First-principles data

Within r²SCAN+D3(BJ), PNO2F6 [C2/m] (+1% biaxial strain in the (001) plane) is found to have an a-axis length of 8.648 Å, a unit-cell edge length b of 5.586 Å, a lattice parameter c of 4.759 Å, a density of 2.759 g/cm3, a mean nearest-neighbour distance of 1.472 Å and a smallest first-neighbour distance of fluorine of 1.611 Å.